Simulation summary

Within HISS, Si substituting for Zr (Si_{Zr}) in m-ZrO2 (net spin 0 μB at charge 0 and 1 μB at charge -1, in a metastable form at charge 0) is found to have a mass-weighted displacement ΔQ between the charge states (0/-1) of 5.72 amu^½ Å and a largest displacement of an atom between the charge states (0/-1) of 0.56 Å.

an isolated ZnO(110) slab of 7 cation planes built from the B1 (Fm-3m) phase (bare) was studied in one-shot HSE06 on r2SCAN+rVV10 orbitals and geometries (remark: not checked against measurements; it may have no barrier to the lower form; only metastable; the k-mesh can miss a band edge), where its ionisation energy (mean of both faces) equals 6.17 eV, its electron affinity (mean of both faces) equals 4.58 eV and its calculated band gap (counting any surface states) equals 1.59 eV.